## transition state for hydrolysis of the Mo-O bond of the MoO2(OH)-OMoO2OH cluster model of MoO3 in water, 6 further explicit waters, in pure water, hydrolysis; at this point: Mo-O breaks
B3LYP-D4/C-PCM results
Mo-O distance (bond to the leaving group): 3.112 Å
magnitude of the imaginary frequency: 52 cm-1